First-principles data

amorphous Al2O3 on an amorphous InGaZnO4 substrate, Al atom (bonded to 5 O at 1.75 to 2.18 Å; 0.1 Å into the amorphous InGaZnO4 from the interface) in a stack | HSE06 (remark: one small model of the interface) | IAO partial charge on Al in the ground state: 1.29 e
amorphous Al2O3 on amorphous InGaZn4O7, Al atom (bonded to 6 O at 1.77 to 2.09 Å; 5.2 Å into the amorphous Al2O3 from the interface) in a stack | HSE06 (remark: one small model of the interface) | IAO partial charge on Al in the ground state: 1.30 e
Al2SiO5 on GaN(0001), Al atom (bonded to 3 O at 1.70 to 1.84 Å and 1 N at 1.86 Å; 0.8 Å into the amorphous Al2SiO5 from the interface at the N face (000-1) of GaN) in a stack | HSE06 (remark: one small model of the interface) | IAO partial charge on Al in the ground state: 1.28 e
amorphous ZrO2 on an amorphous Al2O3 substrate, Al atom (bonded to 4 O at 1.71 to 1.78 Å; 0.2 Å into the amorphous Al2O3 from the interface) in a stack | HSE06 (remark: one small model of the interface) | IAO partial charge on Al in the ground state: 1.28 e